Computed values

rev-vdW-DF2//r²SCAN+rVV10 gives the etch reaction CuCl2(s) + CH4(g) → CuCl(CH3)(g) + HCl(g) of bulk CuCl2 in C2/m (remark: only r2SCAN+rVV10 has a lab check's verdict) a ΔE_rxn per atom removed (overall reaction) of 2.98 eV.

ωB97M-V//r²SCAN+rVV10 gives the etch reaction PbF2(s) + Hacac(g) → PbF(acac)(g) + HF(g) of bulk PbF2 in Fm-3m (remark: only r2SCAN+rVV10 has a lab check's verdict) a ΔE_rxn per atom removed (overall reaction) of 2.10 eV.

HSE06-D3(BJ)//r²SCAN+rVV10 predicts that the etch reaction SrF2(s) + 2 H(Me2amd)(g) → Sr(Me2amd)2(g) + 2 HF(g) (Me2amd = N,N'-dimethylacetamidinate) of bulk SrF₂ crystal in Fm-3m (remark: only r2SCAN+rVV10 has a lab check's verdict) has a ΔE_rxn per atom removed (overall reaction) of 5.31 eV.

rev-vdW-DF2//r²SCAN+rVV10 predicts that the reaction La* + 3 F* + 2 THF(g) → La vacancy + LaF3(THF)2(g) at a top La atom (originally bonded to 9 F) on (0001)-oriented LaF₃ surface (simulation cell with a 1.33 nm² cross-section parallel to the surface) (remark: not checked against measurements) has a ΔE_rxn per atom removed (overall reaction) of 3.56 eV.